DFT results

LaPd4Zn (Cmmm)
functional: PBEsol
density of states within about 0.2 eV of the Fermi level: 0.384 states/eV per atom

rhombohedral ordered AlAs0.75Sb0.25 (R3m), +2% axial strain along [0001] at fixed cross-section
functional: LAK
remark: doubtful
electron effective mass: 0.13 electron masses

cubic lanthanum gallium oxide
functional: PBEsol
calculated band gap: 3.32 eV
observed: LaGaO3 (orthorhombic perovskite, Pnma): band gap = 4.4 eV

orthorhombic Co5Ni6Al (Immm)
functional: r2SCAN
lowest optical phonon at the zone centre (negative if imaginary): 138.2 cm⁻¹

triclinic ordered Ge2Si2H3Cl5 (P-1)
functional: HSE06+D3
calculated band gap: 4.99 eV

downeyite (selenious anhydride), external pressure of 4.5 GPa
functional: HSE06+D3(BJ)
onset of strong absorption (10 per μm): 5.325 eV
reflectance at 589 nm: 12.61 %
refractive index at 589 nm: 2.101
extinction coefficient at 589 nm: 0.000
refractive index at 193 nm: 2.976
extinction coefficient at 193 nm: 1.114
observed: SeO2 (P42/mbc) at ambient pressure: refractive index = 1.76 (at 589 nm)

triclinic C6H12N4O8Ge (P-1)
functional: PBEsol+D3(BJ)
remark: doubtful: it includes the strain energy of another functional's geometry
formation energy: -0.40 eV per atom

fcc argon, external pressure of 6 GPa
functional: r²SCAN+D3(BJ)
remark: doubtful
hole mass (harmonic mean over directions): 1.435 m_e

rhombohedral NiGaGe2O6 (R3)
functional: r2SCAN
density: 6.072 g/cm³
mean distance to the nearest neighbour: 1.915 Å
lattice constant a: 5.025 Å
lattice constant c: 13.87 Å
mean distance from the Ge site to its 6 nearest neighbours: 2.019 Å

Sn3Cd2S5 (R3m)
functional: HSE06
calculated band gap: 1.18 eV

Sr2PbO4 (I4/mmm)
functional: revTPSS
hole mass (harmonic mean over directions): 1.428 m_e

monoclinic ordered HgAl1.5Ga0.5Te4 (C2)
functional: r2SCAN
hole mass (harmonic mean over directions): 0.295 m_e

KBaP (F-43m)
functional: LAK
remark: doubtful
hole mass (harmonic mean over directions): 1.395 m_e

Y2HfO5 (Cmcm), -1.2% biaxial strain in the (001) plane
functional: r2SCAN
volume: 15.2 Å³ per atom

rhombohedral CoRh3P4S4 (R3)
functional: PET-OMat-S (machine-learned potential)
volume: 14.8 Å³ per atom

orthorhombic AgGe2As3 (Imm2)
functional: HSE06
density of states within about 0.2 eV of the Fermi level: 0.090 states/eV per atom

monoclinic Pb5Ge3O8 (Cm)
functional: MACE-MPA-0 (machine-learned potential)
volume: 19.3 Å³ per atom

tetragonal ordered Hf0.25Zr0.25Ti0.5O2 (P422)
functional: r2SCAN
lattice constant a: 5.069 Å
lattice constant c: 4.876 Å
density: 6.539 g/cm³
mean distance to the nearest neighbour: 1.922 Å

tetragonal Na2TcFCl5 (I4mm)
functional: PBEsol
remark: without LO-TO splitting
highest zone-center phonon: 562 cm⁻¹

Ge4SSeTe2 (P4/mmm)
functional: SevenNet-l3i5 (machine-learned potential)
shear modulus (Hill average): 31.83 GPa
Young's modulus (Hill average): 79.56 GPa
elastic constant C11: 95.39 GPa
elastic constant C12: 53.30 GPa
elastic constant C13: 11.43 GPa
elastic constant C33: 134.1 GPa

orthorhombic ordered Fe2Si1.5Ge1.5 (C222), +0.75% [001] uniaxial strain
functional: HSE06
calculated band gap: 0.77 eV

MnCo3Te2Se2 (Cmm2)
functional: PBEsol+DMFT
largest lasting moment of a d shell in the paramagnet: 2.428 μB
largest instantaneous moment of a d shell: 3.063 μB

monoclinic C4H7BrAtNS2 (Cc)
functional: r²SCAN+SOC
calculated smallest direct gap: 2.526 eV

tetragonal ordered Sr0.8Ca0.2S (I4/mmm)
functional: PBEsol
static dielectric constant: 12.2